DFT results

Q: What does revPBE give for Ag3In3Bi2 (space group Pm) (biaxially strained by +2% in the (001) plane)?
A: The density of electronic states g(E) within roughly 0.2 eV on either side of the Fermi level is 0.404 states/eV per atom.